{"compound": "La₃Au₄Ge₄", "space_group": "P4̄m2, #115", "method": "r2SCAN meta-GGA", "average volume per atom [Å³/atom]": 22.7}
{"compound": "WOs₃B₄", "space_group": "Fmm2, #42", "method": "r2SCAN meta-GGA", "net magnetization [μB per atom]": 0.00}
{"compound": "Sb in Si(001) (Δμ_H = −0.35 eV)", "method": "r2SCAN meta-GGA", "surface energy σ [J/m²]": 0.679, "chemical potential Δμ at clearing [eV]": -1.06, "distance to the nearest boundary in the phase diagram [eV]": 0.19, "energy of segregation [eV]": -1.50}
{"compound": "RhAs", "space_group": "Pnma, #62", "method": "r2SCAN meta-GGA", "calculated energy band gap [eV]": 0.00, "measured": "band gap 0 eV (B31, a metal, no gap)"}
{"compound": "CuGaCl₄", "space_group": "P4̄2c, #112", "method": "r2SCAN meta-GGA", "hole self-trapping energy [eV]": 0.63, "depth of the hole polaron level [eV]": 1.24}
{"compound": "Ti₄Ni₂P₅", "space_group": "R3̄m, #166", "method": "r2SCAN meta-GGA", "remark": "the magnetic order is undecided", "net magnetization [μB per atom]": 0.06}
{"compound": "Hf₂S", "space_group": "P6₃/mmc, #194", "system": "(101̄0) facet", "method": "r2SCAN meta-GGA", "work function φ [eV]": 4.17}
{"compound": "Ca₃YNi₆", "space_group": "P2/m, #10", "method": "r2SCAN meta-GGA", "formation energy per atom [eV atom⁻¹]": -0.17}
{"compound": "Th₂Rh₂In", "space_group": "P4/mbm, #127", "system": "(201) facet", "method": "RPBE", "adsorption energy of atomic carbon at the GGA-RPBE level [eV]": 2.55}
{"compound": "SnS containing 10^18.6 Na atoms/cm³, grown at 360 °C and anion richness 1 (0 = anion-poor, 1 = anion-rich)", "method": "VASP (PBEsol with hybrid band edges)", "remark": "in holes, at the solubility limit", "base-10 logarithm of the doping limit per cm³": 19.89}
{"compound": "900 °C-grown BAs + 15% BP alloy (anion share 0.33, Be dopant at 10^18.82 atoms/cm³)", "method": "VASP (PBEsol)", "remark": "in holes, at the solubility limit", "base-10 logarithm of the doping limit per cm³": 19.80}
{"compound": "TlNi₂S₂", "space_group": "I4/mmm, #139", "method": "r2SCAN meta-GGA", "formation energy per atom [eV atom⁻¹]": -0.39}
{"compound": "cubic ZnTe", "method": "r2SCAN+rVV10", "formation energy per atom [eV atom⁻¹]": -0.53, "measured": "formation enthalpy -119.2 kJ/mol (zincblende, 298 K)"}
{"compound": "BiO2", "space_group": "P-3m1", "method": "DFT (PBE)", "net magnetization [μB per atom]": 0.00}
{"compound": "LaPd", "space_group": "Fm3̄m, #225", "system": "(100) facet", "method": "DFT (PBE)", "surface energy σ [J/m²]": 0.62}
{"compound": "ThNI", "space_group": "R3̄m, #166", "method": "r2SCAN+rVV10", "average volume per atom [Å³/atom]": 26.3}